At the HSE level, a Si-on-Hf antisite defect neighboring a P substitutional on Si in zircon-type HfO4Si (lowest-energy structure taken separately for each charge) (remark: not checked against measurements) shows a formation energy change ΔE_form at the VBM for defect charge +1 and a -1.5% hydrostatic change in cell volume of -308 meV, a formation energy change ΔE_form at the VBM for defect charge +1 and a +1.5% hydrostatic change in cell volume of 214 meV, a formation enthalpy change of the defect in charge state +1 with -2% equibiaxial strain in the (001) plane, Fermi energy at the valence-band edge of -984 meV, a formation enthalpy change of the defect in charge state +1 with +2% equibiaxial strain in the (001) plane, Fermi energy at the valence-band edge of 561 meV, an E_form(ε = -1%) − E_form(ε = 0), uniaxial σ ∥ [100], q = +1, E_F = E_V, lowest-energy orientation of -226 meV and an E_form(ε = +1%) − E_form(ε = 0), uniaxial σ ∥ [100], q = +1, E_F = E_V, lowest-energy orientation of 89 meV.

According to HSE, La on Al's site next to interstitial H in alpha-Al2O3 (R-3c) (in its lowest form at each charge) (remark: not checked against measurements) has a formation energy change ΔE_form at the VBM for defect charge +1 and a -1.5% hydrostatic change in cell volume of 509 meV, a formation energy change ΔE_form at the VBM for defect charge +1 and a +1.5% hydrostatic change in cell volume of -498 meV, a formation enthalpy change of the defect in charge state +1 with -2% equibiaxial strain in the (001) plane, Fermi energy at the valence-band edge of 1394 meV, a formation enthalpy change of the defect in charge state +1 with +2% equibiaxial strain in the (001) plane, Fermi energy at the valence-band edge of -1105 meV, an E_form(ε = -1%) − E_form(ε = 0), uniaxial σ ∥ [100], q = +1, E_F = E_V, lowest-energy orientation of 216 meV and an E_form(ε = +1%) − E_form(ε = 0), uniaxial σ ∥ [100], q = +1, E_F = E_V, lowest-energy orientation of -216 meV.

According to HSE, a C vacancy neighboring an Al substitutional on Si in 4H-CSi (P63mc) (lowest-energy structure taken separately for each charge) (remark: not checked against measurements) has a formation energy change ΔE_form at the VBM for defect charge +1 and a -1.5% hydrostatic change in cell volume of 37 meV, a formation energy change ΔE_form at the VBM for defect charge +1 and a +1.5% hydrostatic change in cell volume of -47 meV, a formation enthalpy change of the defect in charge state +1 with -2% equibiaxial strain in the (001) plane, Fermi energy at the valence-band edge of 139 meV, a formation enthalpy change of the defect in charge state +1 with +2% equibiaxial strain in the (001) plane, Fermi energy at the valence-band edge of -95 meV, an E_form(ε = -1%) − E_form(ε = 0), uniaxial σ ∥ [100], q = +1, E_F = E_V, lowest-energy orientation of 84 meV and an E_form(ε = +1%) − E_form(ε = 0), uniaxial σ ∥ [100], q = +1, E_F = E_V, lowest-energy orientation of 3 meV.

According to HSE, Co on Y's site in cubic Y2O3 (Ia-3) (in its lowest form at each charge) (remark: the supercell may bias an open shell's anisotropy; not checked against measurements) has a formation energy change ΔE_form at the VBM for defect charge -1 and a -1.5% hydrostatic change in cell volume of -80 meV, a formation energy change ΔE_form at the VBM for defect charge -1 and a +1.5% hydrostatic change in cell volume of 72 meV, a formation energy shift for q = -1 at E_F = E_V under -2% in-plane biaxial strain on (001), energetically preferred orientation of -164 meV, a formation energy shift for q = -1 at E_F = E_V under +2% in-plane biaxial strain on (001), energetically preferred orientation of 16 meV, an E_form(ε = -1%) − E_form(ε = 0), uniaxial σ ∥ [110], q = -1, E_F = E_V, lowest-energy orientation of -46 meV and an E_form(ε = +1%) − E_form(ε = 0), uniaxial σ ∥ [110], q = -1, E_F = E_V, lowest-energy orientation of -6 meV.

At the HSE level, an Ir substitutional on In in cubic InP (F-43m) (lowest-energy structure taken separately for each charge) shows a formation energy change ΔE_form at the VBM for defect charge +1 and a -1.5% hydrostatic change in cell volume of -100 meV, a formation energy change ΔE_form at the VBM for defect charge +1 and a +1.5% hydrostatic change in cell volume of 96 meV, a formation energy shift for q = +1 at E_F = E_V under -2% in-plane biaxial strain on (001), energetically preferred orientation of -165 meV, a formation energy shift for q = +1 at E_F = E_V under +2% in-plane biaxial strain on (001), energetically preferred orientation of 177 meV, an E_form(ε = -1%) − E_form(ε = 0), uniaxial σ ∥ [110], q = +1, E_F = E_V, lowest-energy orientation of 9 meV and an E_form(ε = +1%) − E_form(ε = 0), uniaxial σ ∥ [110], q = +1, E_F = E_V, lowest-energy orientation of 17 meV.

At the HSE level, a Si substitutional on Ge neighboring a Ga substitutional on Ge in rutile GeO2 (lowest-energy structure taken separately for each charge) (remark: the supercell may bias an open shell's anisotropy; not checked against measurements) shows a hydrostatic strain-induced shift in formation energy for charge state q = 0 at ΔV/V = -1.5% of -19 meV, a hydrostatic strain-induced shift in formation energy for charge state q = 0 at ΔV/V = +1.5% of 14 meV, a change in defect formation energy at -2% biaxial strain in the (001) plane for charge state 0 of -24 meV, a change in defect formation energy at +2% biaxial strain in the (001) plane for charge state 0 of -8 meV, a strain-induced shift in formation energy for charge state q = 0, uniaxial stress along [100], ε = -1% of -2 meV and a strain-induced shift in formation energy for charge state q = 0, uniaxial stress along [100], ε = +1% of 1 meV.

At the HSE level, Au on Si's site next to interstitial F in diamond cubic Si (Fd-3m) (in its lowest form at each charge) shows a formation energy change ΔE_form at the VBM for defect charge -1 and a -1.5% hydrostatic change in cell volume of 146 meV, a formation energy change ΔE_form at the VBM for defect charge -1 and a +1.5% hydrostatic change in cell volume of -146 meV, a formation energy shift for q = -1 at E_F = E_V under +2% in-plane biaxial strain on (001), energetically preferred orientation of -438 meV, an E_form(ε = -1%) − E_form(ε = 0), uniaxial σ ∥ [110], q = -1, E_F = E_V, lowest-energy orientation of -94 meV and an E_form(ε = +1%) − E_form(ε = 0), uniaxial σ ∥ [110], q = -1, E_F = E_V, lowest-energy orientation of -173 meV.

According to HSE, Hf on Ga's site in zinc-blende GaP (F-43m) (in its lowest form at each charge) (remark: not checked against measurements) has a hydrostatic strain-induced shift in formation energy for charge state q = 0 at ΔV/V = -1.5% of 97 meV, a hydrostatic strain-induced shift in formation energy for charge state q = 0 at ΔV/V = +1.5% of -94 meV, a strain-induced change in formation energy of the defect in charge state 0, most favourable orientation, (001) biaxial strain of -2% of 58 meV, a strain-induced change in formation energy of the defect in charge state 0, most favourable orientation, (001) biaxial strain of +2% of -223 meV, a formation enthalpy change of the defect in charge state 0 with uniaxial loading along [110] to -1% strain, preferred orientation of 15 meV and a formation enthalpy change of the defect in charge state 0 with uniaxial loading along [110] to +1% strain, preferred orientation of -52 meV.

At the HSE level, a La substitutional on Hf neighboring a C substitutional on O in ordered Hf0.5Zr0.5O2 (Pc) (ordered alloy, lowest-energy configuration for each charge state) (remark: not checked against measurements) shows a formation energy change ΔE_form at the VBM for defect charge +1 and a -1.5% hydrostatic change in cell volume of 342 meV, a formation energy change ΔE_form at the VBM for defect charge +1 and a +1.5% hydrostatic change in cell volume of -346 meV, a formation enthalpy change of the defect in charge state +1 with -2% equibiaxial strain in the (001) plane, Fermi energy at the valence-band edge of 821 meV, a formation enthalpy change of the defect in charge state +1 with +2% equibiaxial strain in the (001) plane, Fermi energy at the valence-band edge of -823 meV, a change in defect formation energy at -1% strain under uniaxial stress along [100], charge state +1, Fermi level at the VBM of 251 meV and a change in defect formation energy at +1% strain under uniaxial stress along [100], charge state +1, Fermi level at the VBM of -252 meV.

According to HSE, a N substitutional on Se neighboring a Cl substitutional on Se in zincblende SeZn (lowest-energy structure taken separately for each charge) (remark: not checked against measurements) has a hydrostatic strain-induced shift in formation energy for charge state q = 0 at ΔV/V = -1.5% of -147 meV, a hydrostatic strain-induced shift in formation energy for charge state q = 0 at ΔV/V = +1.5% of 137 meV, a strain-induced change in formation energy of the defect in charge state 0, most favourable orientation, (001) biaxial strain of -2% of -192 meV, a strain-induced change in formation energy of the defect in charge state 0, most favourable orientation, (001) biaxial strain of +2% of 111 meV, a formation enthalpy change of the defect in charge state 0 with uniaxial loading along [110] to -1% strain, preferred orientation of -53 meV and a formation enthalpy change of the defect in charge state 0 with uniaxial loading along [110] to +1% strain, preferred orientation of 11 meV.

At the HSE level, an Y substitutional on Ti neighboring a Mg substitutional on Ti in anatase O2Ti (I41/amd) (lowest-energy structure taken separately for each charge) (remark: the pair may not be bound; not checked against measurements) shows a formation energy change ΔE_form at the VBM for defect charge -3 and a -1.5% hydrostatic change in cell volume of 386 meV, a formation enthalpy change of the defect in charge state -3 with -2% equibiaxial strain in the (001) plane, Fermi energy at the valence-band edge of 794 meV and an E_form(ε = -1%) − E_form(ε = 0), uniaxial σ ∥ [100], q = -3, E_F = E_V, lowest-energy orientation of 160 meV.

According to HSE, an O vacancy neighboring an Ag substitutional on Zn in B4 OZn (lowest-energy structure taken separately for each charge) (remark: not checked against measurements) has a formation energy change ΔE_form at the VBM for defect charge +1 and a -1.5% hydrostatic change in cell volume of 168 meV, a formation energy change ΔE_form at the VBM for defect charge +1 and a +1.5% hydrostatic change in cell volume of -187 meV, a formation enthalpy change of the defect in charge state +1 with -2% equibiaxial strain in the (001) plane, Fermi energy at the valence-band edge of 203 meV, a formation enthalpy change of the defect in charge state +1 with +2% equibiaxial strain in the (001) plane, Fermi energy at the valence-band edge of -325 meV, an E_form(ε = -1%) − E_form(ε = 0), uniaxial σ ∥ [100], q = +1, E_F = E_V, lowest-energy orientation of 44 meV and an E_form(ε = +1%) − E_form(ε = 0), uniaxial σ ∥ [100], q = +1, E_F = E_V, lowest-energy orientation of -39 meV.